Calculated properties

We ran r2SCAN+rVV10 on a surface Co atom (bonded to 9 Co, and to Cl of the adsorbate; 0.1 Å above the adsorbate-free surface's top heavy atom; one of 4 alike) beside intact adsorbed HfCp2Cl2 on bare Co(0001) (coverage 1.19 per nm²) and found that its shortest bond length Co-Co is 2.42 Å, its longest bond length Co-Co is 2.54 Å and its bond length Co-Cl (to the adsorbate) is 2.46 Å.